Compound, System, Method, Shortest bond from adsorbate N to surface Ir [Å]
"MeNH2 adsorbed on Ir(111), with a quarter layer of O in fcc hollows (2×2)", "undissociated, 0.98 molecules/nm²", RPBE, 2.21